Simulation summary

Task: estimate the DFT-PBEsol result for tetragonal Zn₃Ni₂Co (No. 123).
Answer: mean density of states in a window of roughly ±0.2 eV centred on EF 0.496 states/eV per atom, arithmetic mean of the Voigt and Reuss shear moduli 55.94 GPa, Young's modulus E in the Hill approximation 151.9 GPa, second-order elastic constant C11 195.5 GPa, second-order elastic constant C12 181.5 GPa and second-order elastic constant C13 156.7 GPa

Task: estimate the PBEsol+DMFT result for Al6MoWCo4 (I4/mmm).
Answer: largest long-lived d-shell local moment in the paramagnetic state 0.239 μ_B, largest instantaneous d-electron local moment 1.737 μ_B and effective mass enhancement 1.374